{"formula": "sheet of NbOI2-type NbOFCl, F side up and Cl side down", "case": "optimized after seeding polar displacements", "xc": "r2SCAN+rVV10", "remark": "another form is lower than the polar one", "lattice parameter along the M–O–M chain direction [angstrom]": 3.837, "lattice parameter along the halide-bridged direction [angstrom]": 6.336, "metal dimerization, long minus short metal-metal distance across the halogen bridges [angstrom]": 0.696}